Computed values

bare TiN(100), reaction CCTBA → Co2(CO)6* + C6H10* (CCTBA = dicobalt hexacarbonyl tert-butylacetylene) at a full inhibitor layer of butanethiol (bound by BuSH → C4H9S* + ½ H2; 5.6 per nm²), less one molecule per cell,, 1.78 nm² cell, gas at 10 Pa by transition-state theory on r2SCAN+rVV10 (remark: not checked against measurements; a surface atom is drawn up, over an unknown barrier; from a constrained structure, not a true saddle; its electronic state is in doubt; the final products' energy is unknown; the inhibitors move aside, over an unknown barrier; the reference layer relaxed to a lower form; with estimated vibrations) -> log10 of the net turnover frequency in s⁻¹ at 150 °C, neglecting competing reactions -79.8, log10 of the net turnover frequency in s⁻¹ at 250 °C, neglecting competing reactions -65.0, log10 of the net turnover frequency in s⁻¹ at 350 °C, neglecting competing reactions -54.9
clean (0001) facet of Ru, H2O adsorbed on a full inhibitor layer of N,N-dimethylaniline (bound by PhNMe2 → C8H10N* + ½ H2; 1.9 per nm²), 1.57 nm² cell, gas at 10 Pa by transition-state theory on r2SCAN+rVV10 (remark: this method missed its lab check on layers' densities and losses) -> log10 of the equilibrium fractional coverage by the intact molecule at 250 °C, ignoring reactions -6.1
amorphous HfO2 with 6.7 OH/nm², reaction Hf(NO3)4 → Hf(NO3)3* + NO3* at a full inhibitor layer of (dimethylamino)trimethylsilane (bound by SiMe3(NMe2) + H* → SiC3H9* + C2H7N; 2.5 per nm²), 1.19 nm² cell, gas at 10 Pa by transition-state theory on HSE06-D3(BJ)//r2SCAN+rVV10 (remark: not checked against measurements; from a constrained structure, not a true saddle; one patch of a glass that a learned potential made; the product can fall back, so it assumes a further step that takes 1 s; the top may be a constrained point on the way into the layer; the top of the way in, as none of the reaction's own was located; with estimated vibrations) -> log10 of the net turnover frequency in s⁻¹ at 150 °C, neglecting competing reactions -7.6, log10 of the net turnover frequency in s⁻¹ at 250 °C, neglecting competing reactions -9.2, log10 of the net turnover frequency in s⁻¹ at 350 °C, neglecting competing reactions -10.3
clean (111) facet of Cu, reaction Ru(chd)(CO)3 → Ru(chd)(CO)2* + CO* (Ru(chd)(CO)3 = tricarbonyl(1,3-cyclohexadiene)ruthenium) at a full inhibitor layer of acetylacetone (enol) (bound by Hacac → C5H7O2* + ½ H2; 2.7 per nm²), less one molecule per cell,, 1.48 nm² cell, gas at 10 Pa by transition-state theory on optB88-vdW//r2SCAN+rVV10 (remark: not checked against measurements; the inhibitors move aside, over an unknown barrier; the product can fall back, so it assumes a further step that takes 1 s; with estimated vibrations) -> log10 of the net turnover frequency in s⁻¹ at 150 °C, neglecting competing reactions -0.3, log10 of the net turnover frequency in s⁻¹ at 250 °C, neglecting competing reactions -2.8, log10 of the net turnover frequency in s⁻¹ at 350 °C, neglecting competing reactions -4.7
amorphous Ta2O5 with 4.7 OH/nm², reaction O-H* + MoCp2H2 → O-MoH(C5H5)2* + H2 (MoCp2H2 = bis(cyclopentadienyl)dihydridomolybdenum), 1.27 nm² cell, gas at 10 Pa by transition-state theory on optB88-vdW//r2SCAN+rVV10 (remark: r2SCAN+rVV10 missed its lab check on sticking probabilities; a lower path may exist; a structure isn't fully relaxed; one patch of a glass that a learned potential made; the slab has a lower form) -> log10 of the net turnover frequency in s⁻¹ at 150 °C, neglecting competing reactions -2.6, log10 of the net turnover frequency in s⁻¹ at 250 °C, neglecting competing reactions -0.4, log10 of the net turnover frequency in s⁻¹ at 350 °C, neglecting competing reactions -0.4, log10 of the net turnover frequency in s⁻¹ at 450 °C, neglecting competing reactions -0.4
GaN(0001) with 0.75 ML OH + 0.25 ML H2O on the surface Ga atoms, MoF6 adsorbed, 1.05 nm² cell by rev-vdW-DF2//r2SCAN+rVV10 (remark: not checked against measurements; includes a surface proton's move; the polar slab has an unscreened field; the slab has a lower form) -> molecular adsorption energy (negative if bound) -1.33 eV
hydroxylated m-ZrO2(-111) with 4.5 bridging OH/nm², reaction MoCl5 → MoCl4* + Cl* at a full inhibitor layer of butanal (bound by butanal + H* → C4H9O*; 3.0 per nm²), less one molecule per cell,, 1.33 nm² cell, gas at 10 Pa by transition-state theory on optB88-vdW//r2SCAN+rVV10 (remark: not checked against measurements; an unconfirmed saddle; in the adsorbed product the ligand only bridges to the surface; other bonds change too; the true top may be higher; with estimated vibrations) -> lg(k_rev/s⁻¹), T = 400 °C 8.6
amorphous WO3 with 4.1 OH per nm² (a model of tungsten's native oxide), reaction Mo(PhEt)2 → C16H19Mo* + H* (by C-H scission; Mo(PhEt)2 = bis(ethylbenzene)molybdenum), 1.46 nm² cell by rev-vdW-DF2//r2SCAN+rVV10 (remark: not checked against measurements; one patch of a glass that a learned potential made) -> reaction energy with the products still adsorbed, referenced to the separated reactants -0.21 eV
model SiOCH: methylated a-SiO2, 2.8 Si-CH3 nm⁻², 1.4 OH nm⁻², trihydrido(trimethylamine)aluminium adsorbed on a full inhibitor layer of (dimethylamino)trimethylsilane (bound by SiMe3(NMe2) + H* → SiC3H9* + C2H7N; 0.7 per nm²), 1.45 nm² cell, gas at 10 Pa by transition-state theory on rev-vdW-DF2//r2SCAN+rVV10 (remark: not checked against measurements; one patch of a glass that a learned potential made; the slab may have a lower form; with estimated vibrations) -> log10 of the equilibrium fractional coverage by the intact molecule at 250 °C, ignoring reactions -8.3
OH-functionalized 4H-SiC(0001) with one group on each top-layer Si atom, reaction O-H* + Hf(OtBu)4 → O-Hf(OtBu)3* + tBuOH (Hf(OtBu)4 = tetrakis(tert-butoxo)hafnium), 1.80 nm² cell by r2SCAN+rVV10 (remark: on the hexagonally stacked one of this polytype's two terraces) -> dTS(H–O) of the bond formed in the reaction 1.41 Å, dTS(Hf–O) of the bond formed in the reaction 2.27 Å, dTS(O–H) of the bond cleaved in the reaction 1.07 Å, dTS(Hf–O) of the bond cleaved in the reaction 2.12 Å, lower bound on ν_imag of the transition state 66 cm⁻¹, ZPE correction to the transition-state energy, relative to the separated reactants 0.02 eV
clean (110) facet of W, reaction HfCpCl3 → Hf(C5H5)Cl2* + Cl* (HfCpCl3 = trichloro(cyclopentadienyl)hafnium) at a full inhibitor layer of butanethiol (bound by BuSH → C4H9S* + ½ H2; 6.1 per nm²), 1.48 nm² cell by rev-vdW-DF2//r2SCAN+rVV10 (remark: not checked against measurements; from a constrained structure, not a true saddle; its electronic state is in doubt) -> ETS − E(separated reactants) 5.33 eV, surface reaction barrier starting from the adsorbed state 5.62 eV
bare TiSi2 (C54) (001), tricarbonyl(trimethylenemethane)ruthenium adsorbed on a full inhibitor layer of bis(dimethylamino)dimethylsilane (bound by SiMe2(NMe2)2 → SiC4H12N* + C2H6N*; 1.3 per nm²), less one molecule per cell,, 1.57 nm² cell by transition-state theory on optB88-vdW//r2SCAN+rVV10 (remark: not checked against measurements; the adsorbed molecule has taken so much charge that it has all but reacted; the slab has a lower form; with estimated vibrations) -> Arrhenius activation energy of molecular desorption at 250 °C 2.84 eV, log10 of the rate constant for non-dissociative desorption in s⁻¹ at 150 °C -14.6, log10 of the rate constant for non-dissociative desorption in s⁻¹ at 250 °C -8.1, log10 of the rate constant for non-dissociative desorption in s⁻¹ at 350 °C -3.7
Ge(100)-2×1:H, with a single H on every dimer atom, reaction Ge-H* + MoO2Cl2 → Ge-Cl* + MoHO2Cl, 1.28 nm² cell by HSE06-D3(BJ)//r2SCAN+rVV10 (remark: not checked against measurements) -> reaction energy with the products still adsorbed, referenced to the separated reactants -0.13 eV, reaction energy including product desorption, relative to the separated reactants 0.55 eV, energy of desorption of the volatile product 0.67 eV
a-Si2N2O surface with 1.7 NH2 nm⁻², 3.4 OH nm⁻² and 3.4 NH nm⁻², reaction O-[C3H9Si]* + Ru(EtCp)2 → O-Ru(EtCp)* + [C3H9Si]EtCp (Ru(EtCp)2 = bis(ethylcyclopentadienyl)ruthenium) at a full inhibitor layer of (dimethylamino)trimethylsilane (bound by SiMe3(NMe2) + H* → SiC3H9* + C2H7N; 2.5 per nm²), less one molecule per cell,, 1.18 nm² cell, gas at 10 Pa by transition-state theory on r2SCAN+rVV10 (remark: not checked against measurements; a higher saddle may lie on the way; from a constrained structure, not a true saddle; its edge-sharing tetrahedra may be unusually reactive; one patch of a glass that a learned potential made; the slab has a lower form; with estimated vibrations) -> log10 of the first-order pre-exponential factor for reaction of the adsorbed species in s⁻¹ at 250 °C 12.8, lg(k/s⁻¹) for the reaction starting from the adsorbed state, 250 °C -26.4
wurtzite CoO(0001) with 5.7 bridging OH per nm² (a model of cobalt's native oxide), reaction O-H* + SiMe2(NMe2)2 → O-SiMe2(NMe2)* + HNMe2 (SiMe2(NMe2)2 = bis(dimethylamino)dimethylsilane), 1.40 nm² cell by HSE06-D3(BJ)//r2SCAN+rVV10 (remark: r2SCAN+rVV10 missed its lab check on barriers; a lower path may exist; includes a rearrangement of the surface) -> surface reaction barrier starting from the adsorbed state 1.26 eV
disordered RuO2 layer on Ru(0001), with 3.8 OH per nm² (a model of ruthenium's native oxide), reaction O-H* + Ru(EtCp)2 → O-Ru(EtCp)* + EtCpH (Ru(EtCp)2 = bis(ethylcyclopentadienyl)ruthenium) at a full inhibitor layer of acetylacetone (enol) (bound by Hacac + OH* → C5H7O2* + H2O; 2.5 per nm²), less one molecule per cell,, 1.57 nm² cell, gas at 10 Pa by transition-state theory on optB88-vdW//r2SCAN+rVV10 (remark: not checked against measurements; from a constrained structure, not a true saddle; its electronic state is in doubt; one patch of a glass that a learned potential made; with estimated vibrations) -> Arrhenius parameter Ea for the rate constant from the adsorbed state at 250 °C 2.17 eV, lg(k/s⁻¹) for the reaction starting from the adsorbed state, 250 °C -8.3, lg(k_rev/s⁻¹), T = 250 °C 6.4, base-10 logarithm of the reactive sticking coefficient, 250 °C -12.8